DFT results

[r2SCAN+rVV10] cubic Ga4Si7P12Te4 (P-43n): theoretical Eg = 0.17 eV
[hybrid DFT (HSE06)] tetragonal Be3Si3B2As8 (P-4): theoretical Eg = 1.48 eV
[DFT (r2SCAN)] triclinic La2B4O9 (P-1): theoretical Eg = 5.30 eV
[hybrid DFT (HSE06)] rhombohedral Li4Ho3ScTe8 (R-3m) (remark: 4f levels left out): theoretical Eg = 1.37 eV
[r2SCAN+rVV10] tetragonal PdCd4 (I4/m): theoretical Eg = 0.00 eV
[DD-RSH-CAM with spin-orbit coupling] rhombohedral Ca4MgTe5 (R-3m): theoretical Eg = 2.54 eV
[DD-RSH-CAM with spin-orbit coupling] monoclinic AlHfF7 (P21/c): theoretical Eg = 13.28 eV
[hybrid DFT (HSE06)] monoclinic Li3GaGeSe5 (Cc): theoretical Eg = 2.68 eV
[hybrid DFT (HSE06)] tetragonal Sr29La2O32 (I4/mmm): theoretical Eg = 4.14 eV
[hybrid DFT (HSE06)] orthorhombic SrAg2SiSe4 (I222): theoretical Eg = 0.97 eV
[hybrid DFT (HSE06)] rhombohedral Mg15OsBr6Cl26 (R-3m): theoretical Eg = 3.76 eV
[DFT (r2SCAN)] Pd2AlGe (P21): theoretical Eg = 0.00 eV
[hybrid DFT (HSE06)] orthorhombic HfMoCo2Si2 (Pmn21): theoretical Eg = 0.00 eV
[G0W0 with spin-orbit coupling] trigonal BaPbBi4NiTiSi12O36 (P3): theoretical Eg = 3.43 eV
[hybrid DFT (HSE06)] trigonal Be4Se3S (P3m1): theoretical Eg = 4.05 eV
[hybrid DFT (HSE06)] monoclinic Tl2MgB4O10 (P21/c): theoretical Eg = 2.88 eV
[hybrid DFT (HSE06)] triclinic BPSeS2 (P-1): theoretical Eg = 3.46 eV
[hybrid DFT (HSE06)] trigonal AlSiCN (P3m1): theoretical Eg = 4.41 eV
[HSE06+D3] rhombohedral KBi(BO3)2 (R-3): theoretical Eg = 3.48 eV
[DFT (r2SCAN)] cubic CaTmAu2 (Fm-3m) (remark: 4f levels left out): theoretical Eg = 0.00 eV
[r2SCAN+rVV10] rhombohedral Cs2Ba4Ag2Au21 (R-3m): theoretical Eg = 0.00 eV
[DFT (r2SCAN)] orthorhombic LaAlB4 (Pbam): theoretical Eg = 0.00 eV
[r2SCAN+rVV10] monoclinic Cs2GaAlTe4 (C2): theoretical Eg = 1.94 eV
[hybrid DFT (HSE06)] rhombohedral MoB2S4 (R3): theoretical Eg = 2.12 eV
[hybrid DFT (HSE06)] monoclinic LiAuO2 (C2/m): theoretical Eg = 2.99 eV
[hybrid DFT (HSE06)] monoclinic AgAuSe (C2/m): theoretical Eg = 1.31 eV
[hybrid DFT (HSE06)] monoclinic In2Ti5O12 (C2/m): theoretical Eg = 2.98 eV
[DD-r2SCANH] cubic Na3Sc2V3O12 (Ia-3d): theoretical Eg = 6.01 eV
[hybrid DFT (HSE06)] orthorhombic Cd3Ga2S6 (Fdd2): theoretical Eg = 2.57 eV
[DFT (r2SCAN)] orthorhombic RhInSn (Fmmm): theoretical Eg = 0.00 eV
[HSE06+D3] monoclinic NbW2Se2S3Cl (Pm): theoretical Eg = 1.04 eV
[G0W0 with spin-orbit coupling] triclinic NbSb3O8 (P-1): theoretical Eg = 3.53 eV